* tetragonal AgIn3P2Te2 (P-4m2, #115): GAM bulk modulus 39 GPa
* trigonal Ge3C (P3m1, #156): PET-OMAD-S (machine-learned potential) lowest optical phonon at the zone centre (negative if imaginary) -232.5 cm⁻¹
* trigonal TiMoCN (P-3m1, #164): PET-MAD-S 1.6 (machine-learned potential) elastic constant C44 159.9 GPa, Poisson's ratio (Hill average) 0.223, longitudinal speed of sound in a polycrystal 8.350 km/s, transverse speed of sound in a polycrystal 4.987 km/s, elastic Debye temperature 756.6 K
* triclinic Si3GeTe4I4 (P1, #1): PET-OMat-S+D3(BJ) (machine-learned potential) (remark: without LO-TO splitting) highest zone-center phonon frequency 464 cm⁻¹